First-principles data

Calculations on tetragonal ordered In0.5Ga0.5Bi(001) surface (space group P-4m2, no. 115) (9.5 Å thick layer) with PBE+D4 (remark: doubtful: the k-mesh, or the interpolation on it, may be too coarse) yield a work function Φ of 4.31 eV.

With PBEsol, we obtain for Heusler Co2FeGe(110) surface (space group Fm-3m, no. 225) (6.0 Å thick layer) a work function Φ of 4.86 eV.

With PBE, we obtain for hexagonal NbTaCP(11-20) surface (space group P-6m2, no. 187) (8.1 Å thick layer) a work function Φ of 4.41 eV.

With PBEsol, we obtain for FeB-type hafnium monosilicide(001) surface (12.9 Å thick layer) a work function Φ of 4.13 eV.

Calculations on tetragonal InNiAg(100) surface (space group I4mm, no. 107) (9.4 Å thick layer) with PBEsol yield a work function Φ of 4.37 eV.

Calculations on a sheet of VNbS4 (space group Pm) (1 layer) with PBE+D3(BJ) yield a work function Φ of 5.91 eV.

Calculations on tetragonal PdCoGe(100) surface (space group P4/nmm, no. 129) (8.9 Å thick layer) with r2SCAN (remark: doubtful) yield a work function Φ of 4.56 eV.

With PBE, we obtain for orthorhombic ruthenium diboride(100) surface (11.4 Å thick layer) a work function Φ of 5.03 eV.